Calculated properties

We ran r²SCAN on La<sub>2</sub>Mo<sub>5</sub>N<sub>9</sub> in P4/mmm and found that its cell volume per atom is 12.3 Å³/atom.
When Cs2BiInI6 in Fm-3m, cubic is calculated with r²SCAN, the total magnetic moment per atom is 0.00 μ_B/atom.
When Ag2MnWO6 in Fm-3m, cubic is calculated with r²SCAN, the formation energy from the elements is -1.48 eV per atom.
We ran PBE on YSc<sub>5</sub>Al<sub>2</sub> in Amm2 and found that its cell volume per atom is 22.7 Å³/atom.
We ran r2SCAN+U+rVV10 on KNiCl3 in R-3c and found that its maximum local magnetic moment is 1.64 μB, its spontaneous magnetization is 0.00 T and its min(E<sub>non</sub>-FM) − E<sub>FM</sub> is -123 meV per magnetic atom.
We ran r2SCAN+D4 on C<sub>7</sub>H<sub>5</sub>N<sub>3</sub>S<sub>2</sub> in P1 and found that its formation energy from the elements is 0.19 eV per atom.
When La3MnP3Se in R3m is calculated with HSE06, the calculated lowest direct bandgap is 0.86 eV.
We ran r²SCAN on LiAgFe<sub>2</sub>Te<sub>4</sub> in Pm and found that its formation energy from the elements is -0.26 eV per atom.